First-principles data

r2SCAN run on Ti2Nb2NiCu3 (Pmm2, No. 25) (remark: doubtful: the cell and its end members may not have kept one structure) finished: mixing energy relative to Ti4NiCu3 and Nb4NiCu3 in the Pmm2 structure = -16.18 meV/atom